Compound, Case, Functional, Remark, Result
amorphous Si3N4 with 4.3 NH2 and 4.3 NH per nm², "reaction C2F3O2* + H* → CHF3 + CO2* at a full inhibitor layer of CF3COOH (bound by CF3COOH + NH2* → C2O2F3* + NH3; 3.4 per nm²), 1.16 nm² cell", transition-state theory on ωB97M-V//r2SCAN+rVV10, r2SCAN+rVV10 missed its lab check on layers' densities and losses; its edge-sharing tetrahedra may be unusually reactive; one patch of a glass that a learned potential made; the loss may only thin the layer; the slab has a lower form, "log10 of the net rate per site in s⁻¹, ignoring competing reactions (150 °C) -22.7; log10 of the net rate per site in s⁻¹, ignoring competing reactions (250 °C) -15.8; log10 of the net rate per site in s⁻¹, ignoring competing reactions (350 °C) -11.0; log10 of the net rate per site in s⁻¹, ignoring competing reactions (450 °C) -7.6"
OH-terminated amorphous SiO2 (4.1 OH nm⁻²), "reaction O-[C3H9Si]* + ZrCl4 → O-ZrCl3* + [C3H9Si]Cl at a full inhibitor layer of (dimethylamino)trimethylsilane (bound by SiMe3(NMe2) + H* → SiC3H9* + C2H7N; 2.8 per nm²), less one molecule per cell,, 1.45 nm² cell, gas at 10 Pa", transition-state theory on HSE06-D3(BJ)//r2SCAN+rVV10, not checked against measurements; one patch of a glass that a learned potential made; the slab has a lower form; with estimated vibrations, "log10 of the net rate per site in s⁻¹, ignoring competing reactions (150 °C) -9.5; log10 of the net rate per site in s⁻¹, ignoring competing reactions (250 °C) -7.7; log10 of the net rate per site in s⁻¹, ignoring competing reactions (350 °C) -6.5"
clean ruthenium (0001) surface, "reaction HfCp(NMe2)3 → C11H22HfN3* + H* (by C-H scission; HfCp(NMe2)3 = (cyclopentadienyl)tris(dimethylamido)hafnium) at a full inhibitor layer of bis(dimethylamino)dimethylsilane (bound by SiMe2(NMe2)2 → SiC6H17N2* + ½ H2; 1.9 per nm²), less one molecule per cell,, 1.57 nm² cell, gas at 10 Pa", transition-state theory on rev-vdW-DF2//r2SCAN+rVV10, not checked against measurements; assumes that the H is carried off; with estimated vibrations, "log10 of the net rate per site in s⁻¹, ignoring competing reactions (150 °C) 4.1; log10 of the net rate per site in s⁻¹, ignoring competing reactions (250 °C) 3.2; log10 of the net rate per site in s⁻¹, ignoring competing reactions (350 °C) 1.7"
amorphous Al2O3 with 7.2 OH per nm², "reaction Mo(CO)6 → Mo(CO)5* + CO at a full inhibitor layer of butylamine (bound by BuNH2 + OH* → C4H10N* + H2O; 3.6 per nm²), 1.11 nm² cell, gas at 10 Pa", transition-state theory on ωB97M-V//r2SCAN+rVV10, not checked against measurements; an unconfirmed saddle; one patch of a glass that a learned potential made; the separated products may be too high; the slab has a lower form; with estimated vibrations, "log10 of the net rate per site in s⁻¹, ignoring competing reactions (150 °C) -10.6; log10 of the net rate per site in s⁻¹, ignoring competing reactions (250 °C) -8.8; log10 of the net rate per site in s⁻¹, ignoring competing reactions (350 °C) -7.6"